Calculated properties

When 3C-SiC (F-43m) with Sb on 6.25% of the Si sites (3.0×10²¹ cm⁻³) (periodic array of neutral dopants, at the undoped r2SCAN lattice, no spin-orbit coupling) is calculated with DFT-r2SCAN (remark: the same calculation in HSE06 missed its lab check), the calculated change in the band gap on doping (between the host-like band edges) is -0.032 eV.

We ran HSE06 on r²SCAN+rVV10 geometries on Zr in place of Ti at the 180° domain wall on (100) in tetragonal PbTiO3 (with a and b clamped to SrTiO3, charge 0, defect at (0.5, 0.5, 0.5) of the non-polar parent's cell, one defect per 65 Å² of wall) (remark: not checked against measurements) and found that its binding energy to the wall (positive if they attract) is 0.095 eV and its size of its energy difference between the two domains is 0.001 eV.

We ran r²SCAN-D4//PBE0-D3(BJ) on the gas-phase reaction PBr → P + Br and found that its bond dissociation enthalpy at 298 K is 286.3 kJ/mol.

We ran harmonic transition-state theory on RPBE//rev-vdW-DF2 on TiF4* → TiF3* + F* on the Si-terminated C54-TiSi2(111) surface (remark: an earlier saddle may be higher) and found that its log10 of the forward rate constant in s⁻¹ (200 °C) is 5.4, its log10 of the forward rate constant in s⁻¹ (300 °C) is 6.5, its log10 of the forward rate constant in s⁻¹ (400 °C) is 7.2, its log10 of the backward rate constant in s⁻¹ (300 °C, per site at unit coverages) is 7.6 and its log10 of the reaction probability per collision from the gas (300 °C) is -9.6.

We ran PBEsol ΔSCF on HSE06+D3(BJ) geometries on an O atom (bonded to 3 Al at 1.75 to 1.86 Å; 0.8 Å into the amorphous Al2O3 from the interface) in a stack of amorphous Al2O3 on SnO(001) (remark: atoms' shifts narrowly missed their lab check; one small model of the interface; includes this model's interface dipole) and found that its core-level O 1s binding-energy shift (relative to the mean line inside the SnO) is 1.36 eV, its initial-state part of the O 1s shift (relative to the mean line inside the SnO) is -0.20 eV and its final-state (screening) part of the O 1s shift (relative to the mean line inside the SnO) is 1.56 eV.

We ran PBEsol ΔSCF on r²SCAN+rVV10 geometries on a C atom (bonded to H, 2 C and Ru; one of 4 alike) of intact adsorbed tricarbonyl(1,3-cyclohexadiene)ruthenium on clean TiN(100) surface (adsorbed at a surface density of 0.86 × 10¹⁴ per cm²) (remark: not checked against measurements; the hole is probably overscreened in this small cell; a charge-transfer final state, so the main line may lie higher) and found that its core-level C 1s binding-energy shift (relative to C bonded to H, 2 C and Ru in gaseous Ru(chd)(CO)3, 1.43, 1.51 and 2.22 Å from its heavy neighbours, after adding the adsorbate-free surface's work function) is -2.61 eV.

When the gas-phase dissociative electron attachment e⁻ + GaH2(OSiMe3) → GaH(OSiMe3) + H⁻ is calculated with ωB97M-V//ωB97X-D3(BJ) (remark: not checked against measurements), the thermochemical threshold energy at 0 K is 2.56 eV.

When a Ti atom occupying a La lattice site (TiLa) in A-La2O3 is calculated with DFT-r2SCAN (remark: this charge state isn't settled), the distance from the Ti atom to its nearest neighbour, O (charge -1) is 1.94 Å and the displacement of the Ti atom from the lattice site (charge -1) is 0.91 Å.